Computed values

formula, symmetry, case, functional, result
monoclinic HgBeO₂, P2₁, (001) surface, r²SCAN+rVV10, semi-local DFT ionization potential (IP) 6.94 eV; electron affinity E_ea calculated with a semilocal XC functional 5.43 eV
BaSrPt, R-3m, -, vdW-DF-cx, average volume per atom 39.5 Å³ per atom